DFT results

orthorhombic cobalt chromium selenide CoCrSe2 [Pmm2], at 600 K by r2SCAN+rVV10 (remark: metallic, and in good metals electrons carry most of the heat; the lattice part leaves out scattering by electrons, so may be too high) -> phonon thermal conductivity along the a axis 5.6 W/m·K, b-axis lattice thermal conductivity 6.0 W/m·K, κph ∥ c 0.84 W/m·K
orthorhombic barium yttrium aluminum sulfide Ba2YAlS5 [Cmc2_1] by r2SCAN+rVV10 -> Ba-projected ⟨ωph⟩ 91 cm-1, Y-projected ⟨ωph⟩ 152 cm-1, Al-projected ⟨ωph⟩ 311 cm-1, S-projected ⟨ωph⟩ 224 cm-1
trigonal barium magnesium hydride Ba2MgH6 [P-3m1] by r²SCAN -> per-axis rms displacement of Ba atoms from equilibrium at 0 K 0.039 Å, per-axis rms displacement of Mg atoms from equilibrium at 0 K 0.058 Å, per-axis rms displacement of H atoms from equilibrium at 0 K 0.149 Å
B19 WIr by r²SCAN -> pressure shift rate of the highest-frequency vibrational mode 1.5 cm-1/GPa, Gruneisen parameter of the highest phonon mode 2.83, lowest mode Grüneisen parameter γi, excluding modes below 50 cm-1 1.2, elastic bulk modulus 358 GPa
monoclinic Sb2SeS2 [C2/m] by HSE06 + SOC -> 900 K intrinsic carrier concentration 2.5e+16 per cm³
GeTaF7 [P21] by r2SCAN and r2SCAN+rVV10 -> highest polar longitudinal optical phonon frequency 708 cm-1
Ba2TaMoN5 [Cmc21], at 300 K by r²SCAN -> cubic-to-harmonic force ratio in percent at classical thermal displacements 15, four-phonon share of heat-carrying phonon scattering in per cent 7, tunnelling contribution as a percentage of thermal conductivity 8
stannite Cu2HgSiTe4 [I-42m], p-type conduction by HSE06 + SOC -> maximum power factor divided by relaxation time at room temperature 5.2 ×10¹⁰ W/(m K² s), maximum power factor divided by relaxation time at 600 K 19 ×10¹⁰ W/(m K² s), maximum power factor divided by relaxation time at 900 K 38 ×10¹⁰ W/(m K² s)
tetragonal copper magnesium tin telluride Cu2MgSnTe4 [I-4], electrons as charge carriers by HSE06 + SOC -> S at carrier concentration 1e+18 cm⁻³ and T = 300 K -390 μV/K, S at carrier concentration 1e+19 cm⁻³ and T = 300 K -202 μV/K, S at carrier concentration 1e+20 cm⁻³ and T = 300 K -69 μV/K, S at carrier concentration 1e+21 cm⁻³ and T = 300 K -30 μV/K
monoclinic magnesium hafnium zirconium nitride Mg3HfZr2N6 [C2/m] by r²SCAN -> pressure shift rate of the highest-frequency vibrational mode 3.2 cm-1/GPa, Gruneisen parameter of the highest phonon mode 0.93, lowest mode Grüneisen parameter γi, excluding modes below 50 cm-1 0.82, elastic bulk modulus 191 GPa
keutschite (AgCu2AsS4), As 3d5/2 core electrons by HSE -> binding energy EB (E_VBM = 0) 42.55 eV
Cs3SbO3 [P213], at 300 K by r2SCAN+rVV10 -> frequency at which the normalised accumulated lattice thermal conductivity reaches 50% 20 cm-1, frequency at which the normalised accumulated lattice thermal conductivity reaches 90% 47 cm-1
orthorhombic barium copper scandium selenide BaCuScSe3 [Cmcm] by r²SCAN -> rms vibrational amplitude of Sc in the a direction at 298 K 0.095 Å, rms displacement of Sc along the b axis at 298 K 0.100 Å, 298 K rms displacement ⟨u_c²⟩^(1/2) of scandium atoms 0.092 Å, rms vibrational amplitude of Se in the a direction at 298 K 0.091 Å, rms displacement of Se along the b axis at 298 K 0.094 Å, 298 K rms displacement ⟨u_c²⟩^(1/2) of selenium atoms 0.090 Å
orthorhombic Sr4CoSbO8 [Cmmm] by r2SCAN+U -> net magnetic moment μ 0.0 μB/atom
orthorhombic TeO2 (tellurium dioxide) [Pnma] by r2SCAN and r2SCAN+rVV10 -> total (electronic + ionic) dielectric constant 77; vs measured: TeO2 (P41212): static permittivity 23.4 (single crystal, 298 K)
tetragonal Al2SiTe [I-42d], p-type conduction by HSE06 + SOC -> maximum power factor divided by relaxation time at room temperature 10 ×10¹⁰ W/(m K² s), maximum power factor divided by relaxation time at 600 K 36 ×10¹⁰ W/(m K² s), maximum power factor divided by relaxation time at 900 K 65 ×10¹⁰ W/(m K² s)